First-principles data

Formula & Theory & Remark & Result & experiment \\
\hline
Ga$_{0.5}$Al$_{0.5}$As/GaAs heterostructure on GaAs(110) & HSE06 with spin–orbit coupling & - & electron barrier from the first layer into the second -0.353 eV; hole barrier from the first layer into the second -0.285 eV; theoretical first layer's gap 1.943 eV; theoretical second layer's gap 1.304 eV & the interface of GaAs with Al0.5Ga0.5As: valence band offset 0.21 eV (in size, optical) \\
C (0001) (graphite type) covered by Ag (001) & r2SCAN+rVV10 & - & spacing 3.19 Å & - \\
HfO$_2$ with a crystalline Ti$_3$Zr overlayer, interfacial oxygen 7 nm⁻² & r2SCAN with HSE06 band edges & a learned potential made the glass; doubtful & hole barrier 4.479 eV & - \\
rhombohedral ZnTiO$_3$ (10$\bar{1}$4)/orthorhombic YCrO$_3$ (100) interface & r2SCAN+rVV10 with HSE06 band edges & - & valence offset (film less substrate) -1.25 eV; conduction offset (film less substrate) -0.92 eV & - \\
Pm-3m YPd3(100) on P213 RuSi(100) & r2SCAN+rVV10 with HSE06 band edges & this method failed a lab check: a barrier's change between two metals on one substrate & electron barrier 0.43 eV; hole barrier 0.27 eV & - \\
trigonal Sb$_2$Te (0001)/orthorhombic PdP$_2$O$_6$ (210) interface & r2SCAN+rVV10 with HSE06 band edges & this method failed a lab check: a barrier's change between two metals on one substrate & electron barrier 2.26 eV; hole barrier 1.70 eV & - \\
ZrO$_2$ with a crystalline Ag overlayer, interfacial oxygen 4.5 nm⁻² & DFT (r2SCAN) & a learned potential made the glass; this method failed its lab check & effective work function 6.044 eV & - \\
cubic CdS (110)/cubic KMgF$_3$ (100) interface & r2SCAN+rVV10 with HSE06 band edges & - & valence offset (film less substrate) 3.41 eV; conduction offset (film less substrate) -4.28 eV & - \\
V$_2$AlC/α-Ga$_2$O$_3$ (0001) Schottky contact & DFT (r2SCAN) & - & interface energy -2.92 J/m² & - \\
RhPb$_2$/AlGaSb$_2$ (001) Schottky contact & DFT (r2SCAN) & - & interface energy 0.43 J/m² & - \\
cubic Gd$_3$Ga$_5$O$_{12}$ (110) on a cubic PbSe (110) substrate & r2SCAN+rVV10 & - & work of separation 1.25 J/m²; shortest distance across 2.23 Å; interface dipole -1.22 eV & - \\
rock salt-type TiN (110) covered by Cu$_3$Au (111) & r2SCAN+rVV10 & - & work of separation 2.65 J/m²; work of adhesion (at most twice the metal's surface energy) 2.65 J/m²; contact angle 51 degrees; spacing 2.14 Å & - \\